Compound  Space group  Functional  Volume [Å³/atom]
Ga3RuSr2  P6_3/mmc  r²SCAN  21.6